First-principles data

formula & space group & method & remark & formation enthalpy [eV/atom] \\
\hline
Mo1 Re1 S3 Se1 & P3m1 & TPSS & doubtful: it includes the strain energy of another functional's geometry & -0.49 \\